We ran r2SCAN molecular dynamics on one impact of a neutral 15 eV He atom on clean W(100) (normal incidence, impact parameters 0.46 Å to top-layer W and 1.80 Å to W at depth 1.5 Å, slab at 0 K, depth measured from the topmost host atom, positive inward) (remark: one trajectory, not a mean) and found that its kinetic energy of the impinging particle at a simulation time of 14.8 fs is 13.02 eV, its kinetic energy of the impinging particle at a simulation time of 17.3 fs is 13.52 eV, its kinetic energy of the impinging particle at a simulation time of 19.9 fs is 13.83 eV, its kinetic energy of the impinging particle at a simulation time of 22.4 fs is 14.01 eV, its kinetic energy of the impinging particle at a simulation time of 27.4 fs is 14.13 eV and its kinetic energy of the impinging particle at a simulation time of 29.8 fs is 14.14 eV.

When one impact of a neutral 35 eV Ar atom on uncovered (1̄11) face of HfO₂ in the monoclinic phase (incident along the normal, aimed at a point 0.1 Å from the highest atom, which is O, on a line that passes 0.10 Å from O at the top and 1.82 Å from Hf 0.9 Å below the top, slab at 0 K, depths below the host's highest atom, negative above it) is calculated with r2SCAN molecular dynamics (remark: one trajectory, not a mean), the kinetic energy of the impinging particle at a simulation time of 1 fs is 35.00 eV, the kinetic energy of the impinging particle at a simulation time of 6 fs is 34.84 eV, the kinetic energy of the impinging particle at a simulation time of 11 fs is 33.06 eV, the kinetic energy of the impinging particle at a simulation time of 16.5 fs is 22.92 eV, the kinetic energy of the impinging particle at a simulation time of 20.5 fs is 11.29 eV and the kinetic energy of the impinging particle at a simulation time of 26.1 fs is 3.36 eV.

We ran r2SCAN molecular dynamics on one impact of a neutral 6.8 eV Xe atom on clean Pt(111) (45° off normal, 0 K slab, initial line of flight 1.61 and 0.84 Å from two Pt atoms of the top layer, depth z positive into the slab from the outermost host atom) (remark: one trajectory, not a mean) and found that its kinetic energy of the impinging particle at a simulation time of 1.3 fs is 6.86 eV, its kinetic energy of the impinging particle at a simulation time of 24 fs is 6.90 eV, its kinetic energy of the impinging particle at a simulation time of 44.4 fs is 6.91 eV, its kinetic energy of the impinging particle at a simulation time of 64.9 fs is 6.83 eV, its kinetic energy of the impinging particle at a simulation time of 85.6 fs is 6.30 eV and its kinetic energy of the impinging particle at a simulation time of 108.6 fs is 4.05 eV.

When one impact of a neutral 14 eV Ar atom on (0001) plane of graphite (60° off normal, 0 K slab, initial line of flight 1.79 and 1.37 Å from two C atoms of the top layer, depth z positive into the slab from the outermost host atom) is calculated with r2SCAN molecular dynamics (remark: one trajectory, not a mean), the kinetic energy of the impinging particle at a simulation time of 1.3 fs is 14.03 eV, the kinetic energy of the impinging particle at a simulation time of 9.2 fs is 13.98 eV, the kinetic energy of the impinging particle at a simulation time of 17.1 fs is 13.80 eV, the kinetic energy of the impinging particle at a simulation time of 25.1 fs is 13.34 eV, the kinetic energy of the impinging particle at a simulation time of 33.3 fs is 12.24 eV and the kinetic energy of the impinging particle at a simulation time of 42 fs is 10.60 eV.

When one impact of a neutral 15 eV Ar atom on (100)-oriented Si slab with a 2×1 reconstruction and every dimer atom singly terminated by Br (incident along the normal, aimed at a point 0.1 Å from the middle of the widest gap between the top atoms, on a line that passes 1.90 Å from Si 1.2 Å below the top and 0.15 Å from Si 2.5 Å below the top, slab at 0 K, depths below the host's highest atom, negative above it) is calculated with r2SCAN molecular dynamics (remark: the total energy wasn't well conserved; one trajectory, not a mean), the kinetic energy of the impinging particle at a simulation time of 49 fs is 13.30 eV, the kinetic energy of the impinging particle at a simulation time of 57.1 fs is 12.98 eV, the kinetic energy of the impinging particle at a simulation time of 76.8 fs is 3.54 eV, the kinetic energy of the impinging particle at a simulation time of 121.8 fs is 0.19 eV, the kinetic energy of the impinging particle at a simulation time of 289.8 fs is 0.11 eV and the kinetic energy of the impinging particle at a simulation time of 493.5 fs is 0.16 eV.